AlMe2Cl adsorbed on bare zinc-blende ZnS(110), molecular adsorption, coverage 0.82 nm⁻² by HSE06-D3//r2SCAN+rVV10 (remark: the same calculation in r2SCAN+rVV10 missed its lab check) → adsorption energy relative to half a free dimethylaluminium chloride molecule, [AlMe2Cl]2 -1.05 eV
single CO₂ molecule on a pristine freestanding hexagonal SiO₂ bilayer by RPBE-D3(0) on r2SCAN+rVV10 geometries (remark: r2SCAN+rVV10 missed its lab check on the few such cases measured) → physisorption energy (negative if bound) -0.156 eV, relative energy ΔE at the minimum within the pore (free-gas reference) 0.395 eV
AlCl₃ at the OH-terminated Si(111) surface, one OH per topmost Si, molecular adsorption, coverage 0.87 nm⁻² by ωB97M-V//r2SCAN+rVV10 (remark: not checked against measurements; an idealized termination) → adsorption energy per half Al₂Cl₆ molecule consumed, free Al₂Cl₆ as reference -1.18 eV
one H2O molecule on free-standing pristine monolayer 1H-MoS2 by RPBE-D3(0) on r2SCAN+rVV10 geometries (remark: r2SCAN+rVV10 missed its lab check on the few such cases measured) → physisorption energy (negative if bound) -0.152 eV